DFT results

Formula, Symmetry, Functional, Remark, θD from elastic constants [K]
Fe4CoNi3, Fmm2, MEAM (force field), not the ground state, 424.6
Cd4ZnSTe4, No. 160, r2SCAN meta-GGA, -, 179.5
MgYNO, No. 29, r2SCAN meta-GGA, -, 594.5
gamma-TiAl, -, SG4, -, 560.4
CaGa, No. 62, HSE06 hybrid DFT, -, 310.3
Nb2Au, No. 12, DFT (PBEsol), -, 279.4
TaW2B4, No. 71, DFT (PBEsol), -, 599.8
TiAl3-type Pd3In, No. 139, SOGGA, -, 296.1